Computed values

formula  case  theory  remark  result
antiparallel bilayer of MoGe2N4 in AbBcBbA AcCbCcA stacking  sites lettered from the bottom, anions in capitals  optB86b-vdW  not checked against measurements  energy relative to AbBcBbA BaAcAaB stacking 86.32 meV per unit cell; vertical distance between the nearest atomic planes of adjacent layers 3.408 Å
a bilayer of WSiGeN4 (N-Si-N-W-N-Ge-N from the bottom) in AbBcBbA CbBaBbC stacking  sites lettered from the bottom, anions in capitals  optB86b-vdW  not checked against measurements  energy relative to AbBcBbA BaAcAaB stacking 40.32 meV per unit cell; vertical distance between the nearest atomic planes of adjacent layers 3.048 Å; potential step ΔV (upper minus lower vacuum) -978.6 mV; frequency of the shearing vibration between rigid layers 8.3 cm^-1; ω_LBM (rigid layers) 24.1 cm^-1
an antiparallel bilayer of WGe2N4 in AbBcBbA CbBaBbC stacking  sites lettered from the bottom, anions in capitals  optB86b-vdW  not checked against measurements  energy relative to AbBcBbA BaAcAaB stacking 40.61 meV per unit cell; vertical distance between the nearest atomic planes of adjacent layers 2.985 Å; frequency of the shearing vibration between rigid layers 8.8 cm^-1; ω_LBM (rigid layers) 22.4 cm^-1